Computed values

Stillinger-Weber (force field) gives Cd2Zn3S3Se2 (space group R3m) a C44 of 31.32 GPa.
SevenNet-l3i5 (machine-learned potential) gives PdCoOS (space group #160) a C44 of 15.12 GPa, a ν$_{H}$ of 0.392, a longitudinal sound speed in the polycrystalline material of 5.269 km s⁻¹, a shear sound speed (polycrystalline) of 2.223 km s⁻¹ and an elastic Debye temperature θ$_{D}$ of 316.3 K.
PET-OMat-S (machine-learned potential) gives Cs2LiInCl6 (space group P4/mmm) a C44 of 9.19 GPa.
SevenNet-l3i5 (machine-learned potential) predicts that Dy$_{2}$CF$_{2}$ (space group #164) has a C44 of 49.83 GPa, a ν$_{H}$ of 0.304, a longitudinal sound speed in the polycrystalline material of 4.598 km s⁻¹, a shear sound speed (polycrystalline) of 2.440 km s⁻¹ and an elastic Debye temperature θ$_{D}$ of 329.5 K.